DFT results

hexagonal HfSc3 in P-6m2 by PBEsol → mass density 5.666 g/cm^3, average nearest-neighbor distance ⟨dNN⟩ 3.121 angstrom, a-axis lattice constant 3.235 angstrom, lattice parameter c 10.13 angstrom, average distance from the Sc site to its 12 nearest neighbors 3.200 angstrom
rhombohedral Li8VO6 in R-3 by PBE → mass density 2.700 g/cm^3, average nearest-neighbor distance ⟨dNN⟩ 1.927 angstrom, a-axis lattice constant 5.368 angstrom, lattice parameter c 14.97 angstrom, average distance from the V site to its 6 nearest neighbors 1.998 angstrom
orthorhombic Ti3WSi4 in Pmmm by PBEsol → mass density 6.437 g/cm^3, average nearest-neighbor distance ⟨dNN⟩ 2.557 angstrom, a-axis lattice constant 3.485 angstrom, unit cell dimension b 4.337 angstrom, lattice parameter c 7.506 angstrom, average distance from the W site to its 12 nearest neighbors 2.739 angstrom
orthorhombic ZrV2TaSi8 in C222 by r2SCAN → mass density 5.873 g/cm^3, average nearest-neighbor distance ⟨dNN⟩ 2.526 angstrom, a-axis lattice constant 4.736 angstrom, unit cell dimension b 8.581 angstrom, lattice parameter c 8.330 angstrom, average distance from the V site to its 14 nearest neighbors 2.833 angstrom